Simulation summary

| compound | symmetry | method | result |
|---|---|---|---|
| Ca4Pd2Zn3 | C2/m | DFT-r2SCAN | ρλ product along the least favorable axis 25.3 ×10⁻¹⁶ Ω m² |
| CaMg8Zn4 | I4/mmm | DFT-r2SCAN | ρλ product along the least favorable axis 16.9 ×10⁻¹⁶ Ω m² |
| YMgAgZn | F-43m | DFT-r2SCAN | modulus of elasticity in shear 30.5 GPa; tensile modulus 79.7 GPa; transverse contraction ratio 0.31; volumetric mass density 5.84 g/cm3; bulk modulus (K) 69.1 GPa; universal anisotropy factor AU 0.46 |
| Sc5Ni4In | P4/mmm | DFT-r2SCAN | DOS at EF 0.64 per eV per atom |
| C2H10K4N2OPbSe4 | P-1 | r2SCAN+rVV10 shifted to the HSE06 gap | computed absorption onset relative to the band gap 0.00 eV; optical absorption edge at 10 μm⁻¹ (direct transitions only) 2.42 eV; direct-transition absorption coefficient α(589 nm) 0.00 per μm; ideal solar conversion efficiency of a 0.5 micron thick PV cell without phonon-assisted absorption 17.5 % |
| Ca8Rh3Au2 | Cmmm | DFT-r2SCAN | ρλ product along the least favorable axis 63.7 ×10⁻¹⁶ Ω m² |
| Sr3Mg2Ag7 | R-3m | DFT-r2SCAN | bulk modulus 51 GPa |
| K3CeY3Se8 | R-3m | r2SCAN+rVV10 | average net Bader charge per K atom 0.81 e; average net Bader charge per Ce atom 1.85 e; average net Bader charge per Y atom 1.97 e; average net Bader charge per Se atom -1.27 e |
| NiCuAs2 | P-3m1 | DFT-r2SCAN | width of the hyperbolic frequency range 0.00 eV; avg. Im ε_inter for λ from 800 to 2500 nm 44 |
| Mn2VF8 | I-42m | r2SCAN+U shifted to the HSE06 gap | computed absorption onset relative to the band gap 0.26 eV; optical absorption edge at 10 μm⁻¹ (direct transitions only) 2.05 eV; direct-transition absorption coefficient α(589 nm) 35 per μm; ideal solar conversion efficiency of a 0.5 micron thick PV cell without phonon-assisted absorption 18.4 % |
| W2CrIr9 | P4/mmm | DFT-r2SCAN | log-log slope of magnetic moment versus volume 1.18; bulk modulus (K) 342 GPa |
| LiPaI4 | C2/m | r2SCAN+rVV10 | electron effective mass 1.50 mₑ |
| CaY2HfO6 | R3 | r2SCAN+SOC | spin-orbit-induced spin splitting in the valence band 10 meV; spin-splitting parameter α of the valence band 0.06 eV Å; conduction-electron spin splitting 0.00 meV |
| Y2Bi | Pnma | r2SCAN+rVV10 | ΔHf -0.7 eV per atom |
| Co(SO4)F | P-1 | r2SCAN+U | separation of the two highest valence bands in the VBM spin channel 0.09 eV |
| AgPd2Te2 | C2/m | DFT-r2SCAN | minimum palladium–tellurium bond distance d_min 2.72 Å; minimum silver–palladium bond distance d_min 2.83 Å |
| Rb2NaBiBr6 | P2_1/c | DFT-HSE06 | computed band gap Eg 4.1 eV |
| Ni8In2Bi | P4/mmm | DFT-r2SCAN | Ni 3d partial density of states at the Fermi level per eV per Ni atom 0.73; In 5s partial density of states at the Fermi level per eV per In atom 0.072; In 5p partial density of states at the Fermi level per eV per In atom 0.16; Bi 6s partial density of states at the Fermi level per eV per Bi atom 0.020; Bi 6p partial density of states at the Fermi level per eV per Bi atom 0.24 |
| Fr4HfS4 | I-42m | r2SCAN+rVV10 | hafnium 5d occupation number per atom 2.8; sulfur 3p occupation number per atom 5.0; VBM-referenced center of mass of the occupied S 3p partial DOS -0.97 eV |
| CrV2O4 | I41/a | r2SCAN+U shifted to the HSE06 gap | n∞ 2.50; high-frequency dielectric constant ε∞ 6.27; refractive index at 589 nm 3.21; double refraction at long wavelengths 0.085; optical birefringence at 589 nm 0.036; optical absorption edge at 1 μm⁻¹ (direct transitions only) 2.17 eV |
| La2ZnGa4Al3 | P-4m2 | DFT-r2SCAN | minimum gallium–aluminum bond distance d_min 2.50 Å; minimum zinc–gallium bond distance d_min 2.60 Å; minimum lanthanum–aluminum bond distance d_min 3.35 Å |
| Zr2Mn3Sn | P63/mmc | DFT-r2SCAN | atomic volume 18 Å³/atom |
| C5H4Br2CuN | P2_1/c | r2SCAN+rVV10 | bulk modulus 16 GPa |
| CaTiPd2 | P4/mmm | DFT-r2SCAN | CIE L* 78; colour parameter a* 0.00; b* (CIELAB color) 16; chroma in the CIE L*a*b* colour space 16 |
| LaMg3Pt | P2_1/m | DFT-r2SCAN | average net Bader charge per La atom 1.30 e; average net Bader charge per Mg atom 0.64 e; average net Bader charge per Pt atom -3.24 e |
| Ca2Mn(BO3)2 | P-1 | r2SCAN+U | electron effective mass 0.84 mₑ |
| UIClF | R3m | r2SCAN+rVV10 | minimum uranium–fluorine bond distance d_min 2.42 Å; minimum chlorine–fluorine bond distance d_min 2.94 Å; minimum uranium–iodine bond distance d_min 3.29 Å |
| RuRh2Pt9 | P4/mmm | DFT-HSE06 | computed band gap Eg 0.0 eV |
| CsCdPuTe3 | Cmcm | r2SCAN+rVV10 | energy above the convex hull 0.0 meV atom⁻¹; cohesive energy 3.41 eV per atom; volumetric mass density 6.37 g/cm3; E_form (SOC) -1.167 eV per atom |
| Sr8P5Br | I-4 | r2SCAN+rVV10 | ΔE(VB1–VB2) 0.00 eV |
| La8CoRhPd2 | P2/m | DFT-r2SCAN | ρλ product along the least favorable axis 34.6 ×10⁻¹⁶ Ω m² |
| Y3PdGa5 | P-62m | DFT-r2SCAN | DOS at EF 0.26 per eV per atom |